ordered AlP0.5As0.5 (R3m), ε_biax = +3% in the (0001) plane by DFT-PBEsol -> εs 11.5
WMoS2Se2 (P3m1), ε_biax = -1.5% in the (0001) plane by PBE+D3(BJ) -> εs 13.3
ordered Ga0.5Al0.5As (R3m), ε_biax = -2.4% in the (0001) plane, all other strains zero by DFT-PBEsol (remark: doubtful) -> εs 12.8
GaBP2 (R3m) by DFT-PBE (remark: doubtful) -> εs 11.5
lithium gallium oxide (P41212), in the unit cell of LiAlO2 by DFT-PBEsol -> εs 6.5; vs experimental value: unstrained LiGaO2 (Pna21): static permittivity 8.5 (for longitudinal-wave transducer element)
AlNbO4 (Cmmm) by DFT (LDA) -> εs 142.7; vs experimental value: AlNbO4 (C2/m): static permittivity 12 (ceramic, at microwave frequency)
Al2NbSbO8 (Cm) by DFT-r2SCAN -> εs 11.7
ScInO3 (Cm) by DFT-PBEsol -> εs 18.7
vaterite calcium carbonate (Ama2 model), P = 5 GPa by DFT-PBE -> εs 8.2; vs experimental value: CaCO3 (calcite, R-3c) at ambient pressure: static permittivity 8 (300 K)
wurtz-stannite Li2CdSnS4, ε_biax = +2.4% in the (001) plane by DFT-PBEsol -> εs 8.3
Pb2HfTiO6 (P4mm) by DFT-PBE -> εs 106.9
alpha-vanadium(V) oxide (Pmmn), P = 1 GPa by PBE+D3(BJ) -> εs 19.5; vs experimental value: V2O5 (Pmmn) at ambient pressure: static permittivity 14